formula & symmetry & system & theory & result \\
\hline
Ge2Sb2Se2Te3 & Cm & +1.5% biaxial strain in the (100) plane, other dimensions held & SevenNet-l3i5 (machine-learned potential) & energy relative to the unstrained cell 3.239 meV/atom; mean in-plane stress, positive in tension 1.108 GPa \\
Y3Sc2InP6 & P3m1, No. 156 & - & PET-OMAD-S (machine-learned potential) & lowest optical phonon at the zone centre (negative if imaginary) 54.91 cm⁻¹ \\